Heusler AlCo2Ti, tantalum at the cobalt position (Ta_Co), 1 of 16 replaced / r2SCAN meta-GGA (remark: doubtful) / lattice parameter along the a axis 5.860 Å / avg. dopant–NN distance (8 neighbors) 2.638 Å / relative variation of the volume per atom 3.151 %